Simulation summary

C₈H₇ClO₂Ru in P-1, at 2 GPa by r2SCAN+rVV10 (remark: doubtful) => CBM effective mass 3.34 m0